Computed values

formula  symmetry  system  method  remark  result
Cu₂HfSe₃  C2/m  temperature: 300  Boltzmann equation in r²SCAN+rVV10  -  mean lattice thermal conductivity at 300 K by the Boltzmann equation in r2SCAN 1.74 W/(m K); lattice thermal conductivity in its worst direction at 300 K by the Boltzmann equation in r2SCAN 1.13 W/(m K); ratio of the best direction's lattice thermal conductivity to the worst's at 300 K by the Boltzmann equation in r2SCAN 1.93; mean width of the phonons, as a share of their frequency, at 300 K by the Boltzmann equation in r2SCAN 4.70 %; share of the lattice thermal conductivity that is tunnelling between modes at 300 K by the Boltzmann equation in r2SCAN 8.00 %
Cd3ZnSe4  P-43m  temperature: 300  Boltzmann equation in r²SCAN  -  mean lattice thermal conductivity at 300 K by the Boltzmann equation in r2SCAN 5.58 W/(m K); lattice thermal conductivity in its worst direction at 300 K by the Boltzmann equation in r2SCAN 5.58 W/(m K); ratio of the best direction's lattice thermal conductivity to the worst's at 300 K by the Boltzmann equation in r2SCAN 1.00; mean width of the phonons, as a share of their frequency, in r2SCAN at 300 K 2.4 %; share of the lattice thermal conductivity that is tunnelling between modes at 300 K by the Boltzmann equation in r2SCAN 2.91 %
stannite Cu₂HgSiTe₄  I-42m  temperature: 300  Boltzmann equation in r²SCAN  -  mean lattice thermal conductivity at 300 K by the Boltzmann equation in r2SCAN 2.48 W/(m K); lattice thermal conductivity in its worst direction at 300 K by the Boltzmann equation in r2SCAN 2.06 W/(m K); ratio of the best direction's lattice thermal conductivity to the worst's at 300 K by the Boltzmann equation in r2SCAN 1.31; mean width of the phonons, as a share of their frequency, at 300 K by the Boltzmann equation in r2SCAN 2.33 %; share of the lattice thermal conductivity that is tunnelling between modes at 300 K by the Boltzmann equation in r2SCAN 3.29 %
Ba6SrTh(BO3)6  R-3  temperature: 300  Boltzmann equation in r²SCAN  -  mean lattice thermal conductivity at 300 K by the Boltzmann equation in r2SCAN 0.81 W/(m K); lattice thermal conductivity in its worst direction at 300 K by the Boltzmann equation in r2SCAN 0.75 W/(m K); ratio of the best direction's lattice thermal conductivity to the worst's at 300 K by the Boltzmann equation in r2SCAN 1.25; mean width of the phonons, as a share of their frequency, at 300 K by the Boltzmann equation in r2SCAN 5.95 %; share of the lattice thermal conductivity that is tunnelling between modes at 300 K by the Boltzmann equation in r2SCAN 43.70 %
Be₃CoSe₄  P-43m  temperature: 300  Boltzmann equation in r²SCAN  without scattering by spins  mean lattice thermal conductivity at 300 K by the Boltzmann equation in r2SCAN 39.10 W/(m K); lattice thermal conductivity in r2SCAN at 300 K in the worst direction 39.1 W/(m K); ratio of the best direction's lattice thermal conductivity to the worst's at 300 K by the Boltzmann equation in r2SCAN 1.00
AgCu2Sc3Se6  P31m  temperature: 300  Boltzmann equation in r²SCAN  -  mean lattice thermal conductivity at 300 K by the Boltzmann equation in r2SCAN 0.87 W/(m K); lattice thermal conductivity in its worst direction at 300 K by the Boltzmann equation in r2SCAN 0.72 W/(m K); ratio of the best direction's lattice thermal conductivity to the worst's at 300 K by the Boltzmann equation in r2SCAN 1.32; mean width of the phonons, as a share of their frequency, at 300 K by the Boltzmann equation in r2SCAN 7.00 %; share of the lattice thermal conductivity that is tunnelling between modes at 300 K by the Boltzmann equation in r2SCAN 28.00 %
Cs₂K₄Pd₃C₆  C222₁  temperature: 300  Boltzmann equation in r²SCAN  -  mean lattice thermal conductivity at 300 K by the Boltzmann equation in r2SCAN 2.02 W/(m K); lattice thermal conductivity in its worst direction at 300 K by the Boltzmann equation in r2SCAN 0.41 W/(m K); ratio of the best direction's lattice thermal conductivity to the worst's at 300 K by the Boltzmann equation in r2SCAN 7.06; mean width of the phonons, as a share of their frequency, in r2SCAN at 300 K 5.1 %; share of the lattice thermal conductivity that is tunnelling between modes in r2SCAN at 300 K 45 %
HgZn₃Se₄  P-43m  temperature: 300, grain: 50  Boltzmann equation in r²SCAN+rVV10  -  mean lattice thermal conductivity at 300 K by the Boltzmann equation in r2SCAN 2.88 W/(m K); lattice thermal conductivity in its worst direction at 300 K by the Boltzmann equation in r2SCAN 2.88 W/(m K); ratio of the best direction's lattice thermal conductivity to the worst's at 300 K by the Boltzmann equation in r2SCAN 1.00; mean width of the phonons, as a share of their frequency, at 300 K by the Boltzmann equation in r2SCAN 2.35 %; share of the lattice thermal conductivity that is tunnelling between modes at 300 K by the Boltzmann equation in r2SCAN 5.09 %; mean lattice thermal conductivity in r2SCAN with dispersion forces at 300 K in grains of 50 nm 1.9 W/(m K)
Cs₂Cd₂InAlTe₆  C2/c  temperature: 300  Boltzmann equation in r²SCAN  -  mean lattice thermal conductivity at 300 K by the Boltzmann equation in r2SCAN 0.27 W/(m K); lattice thermal conductivity in its worst direction at 300 K by the Boltzmann equation in r2SCAN 0.18 W/(m K); ratio of the best direction's lattice thermal conductivity to the worst's at 300 K by the Boltzmann equation in r2SCAN 1.78; mean width of the phonons, as a share of their frequency, at 300 K by the Boltzmann equation in r2SCAN 5.86 %; share of the lattice thermal conductivity that is tunnelling between modes at 300 K by the Boltzmann equation in r2SCAN 44.49 %
SiC₇  P-43m  temperature: 300, grain: 20  Boltzmann equation in r²SCAN  -  mean lattice thermal conductivity at 300 K by the Boltzmann equation in r2SCAN 269.71 W/(m K); lattice thermal conductivity in its worst direction at 300 K by the Boltzmann equation in r2SCAN 269.71 W/(m K); ratio of the best direction's lattice thermal conductivity to the worst's at 300 K by the Boltzmann equation in r2SCAN 1.00; mean width of the phonons, as a share of their frequency, at 300 K by the Boltzmann equation in r2SCAN 0.10 %; share of the lattice thermal conductivity that is tunnelling between modes at 300 K by the Boltzmann equation in r2SCAN 0.00 %; mean lattice thermal conductivity in r2SCAN at 300 K in grains of 20 nm 34.2 W/(m K)
CaTiTa₃V₂Co₂Ru₄Sb₇  R3m  temperature: 300  Boltzmann equation in r²SCAN  -  mean lattice thermal conductivity at 300 K by the Boltzmann equation in r2SCAN 6.88 W/(m K); lattice thermal conductivity in r2SCAN at 300 K in the worst direction 2.78 W/(m K); ratio of the lattice thermal conductivity in r2SCAN at 300 K in the best direction to that in the worst 3.2; mean width of the phonons, as a share of their frequency, in r2SCAN at 300 K 0.6 %; share of the lattice thermal conductivity that is tunnelling between modes at 300 K by the Boltzmann equation in r2SCAN 2.59 %
MgTe  F-43m  temperature: 300  Boltzmann equation in r²SCAN+rVV10  -  mean lattice thermal conductivity at 300 K by the Boltzmann equation in r2SCAN 15.37 W/(m K); lattice thermal conductivity in r2SCAN with dispersion forces at 300 K in the worst direction 15.4 W/(m K); ratio of the best direction's lattice thermal conductivity to the worst's at 300 K by the Boltzmann equation in r2SCAN 1.00; mean width of the phonons, as a share of their frequency, at 300 K by the Boltzmann equation in r2SCAN 0.82 %; share of the lattice thermal conductivity that is tunnelling between modes at 300 K by the Boltzmann equation in r2SCAN 0.72 %
YMnAsO₆  P312  temperature: 300  Boltzmann equation in r²SCAN  without scattering by spins  mean lattice thermal conductivity at 300 K by the Boltzmann equation in r2SCAN 13.98 W/(m K); lattice thermal conductivity in its worst direction at 300 K by the Boltzmann equation in r2SCAN 11.55 W/(m K); ratio of the best direction's lattice thermal conductivity to the worst's at 300 K by the Boltzmann equation in r2SCAN 1.31
LiInSb₄  Pnma  temperature: 300  Boltzmann equation in r²SCAN  -  mean lattice thermal conductivity at 300 K by the Boltzmann equation in r2SCAN 0.96 W/(m K); lattice thermal conductivity in its worst direction at 300 K by the Boltzmann equation in r2SCAN 0.38 W/(m K); ratio of the best direction's lattice thermal conductivity to the worst's at 300 K by the Boltzmann equation in r2SCAN 5.16; mean width of the phonons, as a share of their frequency, at 300 K by the Boltzmann equation in r2SCAN 4.48 %; share of the lattice thermal conductivity that is tunnelling between modes at 300 K by the Boltzmann equation in r2SCAN 9.95 %
Li2CuNbSe2S2  Cmm2  temperature: 300  Boltzmann equation in r²SCAN  -  mean lattice thermal conductivity at 300 K by the Boltzmann equation in r2SCAN 4.41 W/(m K); lattice thermal conductivity in r2SCAN at 300 K in the worst direction 2.32 W/(m K); ratio of the lattice thermal conductivity in r2SCAN at 300 K in the best direction to that in the worst 3.6; mean width of the phonons, as a share of their frequency, in r2SCAN at 300 K 3.6 %; share of the lattice thermal conductivity that is tunnelling between modes at 300 K by the Boltzmann equation in r2SCAN 1.85 %
ZrMo₂N₄  Cc  temperature: 300  Boltzmann equation in r²SCAN  -  mean lattice thermal conductivity at 300 K by the Boltzmann equation in r2SCAN 20.32 W/(m K); lattice thermal conductivity in its worst direction at 300 K by the Boltzmann equation in r2SCAN 15.43 W/(m K); ratio of the best direction's lattice thermal conductivity to the worst's at 300 K by the Boltzmann equation in r2SCAN 1.63; mean width of the phonons, as a share of their frequency, at 300 K by the Boltzmann equation in r2SCAN 0.38 %; share of the lattice thermal conductivity that is tunnelling between modes at 300 K by the Boltzmann equation in r2SCAN 0.80 %
BaLa2Mn4As4O2  I4/mmm  temperature: 300  Boltzmann equation in r²SCAN  without scattering by spins  mean lattice thermal conductivity at 300 K by the Boltzmann equation in r2SCAN 5.88 W/(m K); lattice thermal conductivity in r2SCAN at 300 K in the worst direction 2.62 W/(m K); ratio of the lattice thermal conductivity in r2SCAN at 300 K in the best direction to that in the worst 2.9
Rb₂CuAl₃Te₆  C2/c  temperature: 300  Boltzmann equation in r²SCAN  -  mean lattice thermal conductivity at 300 K by the Boltzmann equation in r2SCAN 0.46 W/(m K); lattice thermal conductivity in its worst direction at 300 K by the Boltzmann equation in r2SCAN 0.29 W/(m K); ratio of the best direction's lattice thermal conductivity to the worst's at 300 K by the Boltzmann equation in r2SCAN 2.01; mean width of the phonons, as a share of their frequency, at 300 K by the Boltzmann equation in r2SCAN 4.51 %; share of the lattice thermal conductivity that is tunnelling between modes at 300 K by the Boltzmann equation in r2SCAN 36.69 %
Rb5AlO4  P21/c  temperature: 300  Boltzmann equation in r²SCAN  -  mean lattice thermal conductivity at 300 K by the Boltzmann equation in r2SCAN 0.59 W/(m K); lattice thermal conductivity in its worst direction at 300 K by the Boltzmann equation in r2SCAN 0.56 W/(m K); ratio of the best direction's lattice thermal conductivity to the worst's at 300 K by the Boltzmann equation in r2SCAN 1.09; mean width of the phonons, as a share of their frequency, in r2SCAN at 300 K 5.4 %; share of the lattice thermal conductivity that is tunnelling between modes in r2SCAN at 300 K 46 %
Ag2ScIrO4  P-31m  temperature: 300, grain: 50  Boltzmann equation in r²SCAN  -  mean lattice thermal conductivity at 300 K by the Boltzmann equation in r2SCAN 7.39 W/(m K); lattice thermal conductivity in its worst direction at 300 K by the Boltzmann equation in r2SCAN 6.51 W/(m K); ratio of the best direction's lattice thermal conductivity to the worst's at 300 K by the Boltzmann equation in r2SCAN 1.41; mean width of the phonons, as a share of their frequency, at 300 K by the Boltzmann equation in r2SCAN 1.66 %; share of the lattice thermal conductivity that is tunnelling between modes at 300 K by the Boltzmann equation in r2SCAN 5.54 %; mean lattice thermal conductivity in r2SCAN at 300 K in grains of 50 nm 4 W/(m K)
Mg3BiN  P63/mmc  temperature: 300  Boltzmann equation in r²SCAN+rVV10  -  mean lattice thermal conductivity at 300 K by the Boltzmann equation in r2SCAN 3.86 W/(m K); lattice thermal conductivity in its worst direction at 300 K by the Boltzmann equation in r2SCAN 3.78 W/(m K); ratio of the best direction's lattice thermal conductivity to the worst's at 300 K by the Boltzmann equation in r2SCAN 1.06; mean width of the phonons, as a share of their frequency, at 300 K by the Boltzmann equation in r2SCAN 1.89 %; share of the lattice thermal conductivity that is tunnelling between modes at 300 K by the Boltzmann equation in r2SCAN 11.28 %
Cs2MgCd2Te4  Pnma  temperature: 300  Boltzmann equation in r²SCAN+rVV10  -  mean lattice thermal conductivity at 300 K by the Boltzmann equation in r2SCAN 0.34 W/(m K); lattice thermal conductivity in its worst direction at 300 K by the Boltzmann equation in r2SCAN 0.25 W/(m K); ratio of the best direction's lattice thermal conductivity to the worst's at 300 K by the Boltzmann equation in r2SCAN 1.68; mean width of the phonons, as a share of their frequency, in r2SCAN with dispersion forces at 300 K 4.2 %; share of the lattice thermal conductivity that is tunnelling between modes in r2SCAN with dispersion forces at 300 K 33 %
ScSbO4  Cmmm  temperature: 300  Boltzmann equation in r²SCAN  -  mean lattice thermal conductivity at 300 K by the Boltzmann equation in r2SCAN 34.38 W/(m K); lattice thermal conductivity in its worst direction at 300 K by the Boltzmann equation in r2SCAN 20.11 W/(m K); ratio of the best direction's lattice thermal conductivity to the worst's at 300 K by the Boltzmann equation in r2SCAN 2.61; mean width of the phonons, as a share of their frequency, at 300 K by the Boltzmann equation in r2SCAN 0.94 %; share of the lattice thermal conductivity that is tunnelling between modes at 300 K by the Boltzmann equation in r2SCAN 0.78 %
K₂HgZn₂GeTe₆  C2/c  temperature: 300  Boltzmann equation in r²SCAN+rVV10  -  mean lattice thermal conductivity at 300 K by the Boltzmann equation in r2SCAN 0.25 W/(m K); lattice thermal conductivity in its worst direction at 300 K by the Boltzmann equation in r2SCAN 0.18 W/(m K); ratio of the best direction's lattice thermal conductivity to the worst's at 300 K by the Boltzmann equation in r2SCAN 1.67; mean width of the phonons, as a share of their frequency, in r2SCAN with dispersion forces at 300 K 7.2 %; share of the lattice thermal conductivity that is tunnelling between modes in r2SCAN with dispersion forces at 300 K 62 %
Y2Pt2O7  Fd-3m  temperature: 300  Boltzmann equation in r²SCAN  -  mean lattice thermal conductivity at 300 K by the Boltzmann equation in r2SCAN 20.52 W/(m K); lattice thermal conductivity in its worst direction at 300 K by the Boltzmann equation in r2SCAN 20.52 W/(m K); ratio of the best direction's lattice thermal conductivity to the worst's at 300 K by the Boltzmann equation in r2SCAN 1.00; mean width of the phonons, as a share of their frequency, at 300 K by the Boltzmann equation in r2SCAN 1.36 %; share of the lattice thermal conductivity that is tunnelling between modes at 300 K by the Boltzmann equation in r2SCAN 2.36 %
AuS  P21/c  temperature: 300  Boltzmann equation in r²SCAN+rVV10  -  mean lattice thermal conductivity at 300 K by the Boltzmann equation in r2SCAN 6.47 W/(m K); lattice thermal conductivity in its worst direction at 300 K by the Boltzmann equation in r2SCAN 3.90 W/(m K); ratio of the best direction's lattice thermal conductivity to the worst's at 300 K by the Boltzmann equation in r2SCAN 2.29; mean width of the phonons, as a share of their frequency, at 300 K by the Boltzmann equation in r2SCAN 0.57 %; share of the lattice thermal conductivity that is tunnelling between modes at 300 K by the Boltzmann equation in r2SCAN 1.03 %
ZnWN₂  P3m1  temperature: 300  Boltzmann equation in r²SCAN  without scattering by electrons  mean lattice thermal conductivity at 300 K by the Boltzmann equation in r2SCAN 20.22 W/(m K); lattice thermal conductivity in r2SCAN at 300 K in the worst direction 9.77 W/(m K); ratio of the lattice thermal conductivity in r2SCAN at 300 K in the best direction to that in the worst 2.6
SrBe₄ZrO₇  P6₃mc  temperature: 300  Boltzmann equation in r²SCAN  -  mean lattice thermal conductivity at 300 K by the Boltzmann equation in r2SCAN 7.06 W/(m K); lattice thermal conductivity in its worst direction at 300 K by the Boltzmann equation in r2SCAN 6.96 W/(m K); ratio of the best direction's lattice thermal conductivity to the worst's at 300 K by the Boltzmann equation in r2SCAN 1.05; mean width of the phonons, as a share of their frequency, at 300 K by the Boltzmann equation in r2SCAN 1.19 %; share of the lattice thermal conductivity that is tunnelling between modes at 300 K by the Boltzmann equation in r2SCAN 8.06 %
InSbSi₂Te₆  R3  temperature: 300  Boltzmann equation in r²SCAN+rVV10  -  mean lattice thermal conductivity at 300 K by the Boltzmann equation in r2SCAN 1.73 W/(m K); lattice thermal conductivity in its worst direction at 300 K by the Boltzmann equation in r2SCAN 0.73 W/(m K); ratio of the best direction's lattice thermal conductivity to the worst's at 300 K by the Boltzmann equation in r2SCAN 3.07; mean width of the phonons, as a share of their frequency, at 300 K by the Boltzmann equation in r2SCAN 2.00 %; share of the lattice thermal conductivity that is tunnelling between modes at 300 K by the Boltzmann equation in r2SCAN 6.00 %
KLaSn₃Te₅  R3m  temperature: 300  Boltzmann equation in r²SCAN+rVV10  -  mean lattice thermal conductivity at 300 K by the Boltzmann equation in r2SCAN 1.09 W/(m K); lattice thermal conductivity in its worst direction at 300 K by the Boltzmann equation in r2SCAN 0.73 W/(m K); ratio of the best direction's lattice thermal conductivity to the worst's at 300 K by the Boltzmann equation in r2SCAN 1.75; mean width of the phonons, as a share of their frequency, at 300 K by the Boltzmann equation in r2SCAN 2.27 %; share of the lattice thermal conductivity that is tunnelling between modes at 300 K by the Boltzmann equation in r2SCAN 15.78 %
CaB₂O₄(I)  -  temperature: 300  Boltzmann equation in r²SCAN  -  mean lattice thermal conductivity at 300 K by the Boltzmann equation in r2SCAN 4.29 W/(m K); lattice thermal conductivity in r2SCAN at 300 K in the worst direction 2.12 W/(m K); ratio of the lattice thermal conductivity in r2SCAN at 300 K in the best direction to that in the worst 3.9; mean width of the phonons, as a share of their frequency, in r2SCAN at 300 K 3.7 %; share of the lattice thermal conductivity that is tunnelling between modes at 300 K by the Boltzmann equation in r2SCAN 11.05 %
ZnB2O4  I-4  temperature: 300  Boltzmann equation in r²SCAN  -  mean lattice thermal conductivity at 300 K by the Boltzmann equation in r2SCAN 28.42 W/(m K); lattice thermal conductivity in its worst direction at 300 K by the Boltzmann equation in r2SCAN 28.16 W/(m K); ratio of the best direction's lattice thermal conductivity to the worst's at 300 K by the Boltzmann equation in r2SCAN 1.03; mean width of the phonons, as a share of their frequency, at 300 K by the Boltzmann equation in r2SCAN 0.98 %; share of the lattice thermal conductivity that is tunnelling between modes at 300 K by the Boltzmann equation in r2SCAN 0.77 %